First-principles data

[r2SCAN+rVV10] SiH3(NMe2) adsorbed on bare diamond(100), with symmetric dimers (2×1), coverage 0.99 per nm², intact (remark: a lower magnetic state wasn't used; at best metastable, as a reacted form is lower in r2SCAN+rVV10): shortest non-bonded adsorbate N to surface C distance = 2.82 angstrom, maximum change in Si–N bond length upon adsorption = 0.021 angstrom